First-principles data

Mo2C [Pbcn], interstitial N, another low site, N next to 6 Mo and 2 C, 2.07 Å from the nearest ideal Mo site
functional: DFT (r2SCAN)
remark: not checked against measurements; the lowest interstitial has a host atom off its site, which may take a high barrier to reach
relative energy (above r2SCAN's most stable site, which has N next to 6 Mo and 1 C, host C displaced off the lattice sites; without zero-point energy): 0.07 eV

polar o-Hf0.75Zr0.25O2 with 6.25% of the cations replaced by Al and 1.56% of the O sites left vacant as compensation, 0 GPa, Hf23Zr7Al2O63 quasirandom supercell, single configuration
functional: hybrid DFT (HSE06)
remark: not checked against measurements
calculated band gap (counting any defect levels): 5.3 eV